Computed values

- 3C-silicon carbide (F-43m), cadmium substitutional on silicon, charge state -2, free-carrier scattering neglected, defect concentration 1 × 10²⁰ cm⁻³: HSE06 (partly with r²SCAN force constants) + T-matrix and Boltzmann transport (remark: the same calculation in r2SCAN missed its lab check on dopants that give free carriers; the defect's scattering is probably a little low; from a small supercell, whose images affect the defect strongly) mean defect-induced phonon scattering rate at 2 THz 1.2 ns⁻¹, mean defect-induced phonon scattering rate at 3 THz 19 ns⁻¹, mean defect-induced phonon scattering rate at 4 THz 650 ns⁻¹, mean defect-induced phonon scattering rate at 6 THz 68 ns⁻¹, mean defect-induced phonon scattering rate at 8 THz 71 ns⁻¹, mean defect-induced phonon scattering rate at 12 THz 91 ns⁻¹
- α-gallium oxide, tantalum substitutional on gallium, charge state +2, free-carrier scattering neglected, defect concentration 1 × 10²⁰ cm⁻³: PBEsol (partly with r²SCAN force constants) + T-matrix and Boltzmann transport (remark: the same calculation in r2SCAN missed its lab check on dopants that give free carriers; the defect's scattering is probably a little low) mean defect-induced phonon scattering rate at 1.5 THz 3.1 ns⁻¹, mean defect-induced phonon scattering rate at 2 THz 20 ns⁻¹, mean defect-induced phonon scattering rate at 3 THz 170 ns⁻¹, mean defect-induced phonon scattering rate at 4 THz 93 ns⁻¹, mean defect-induced phonon scattering rate at 6 THz 110 ns⁻¹, mean defect-induced phonon scattering rate at 8 THz 140 ns⁻¹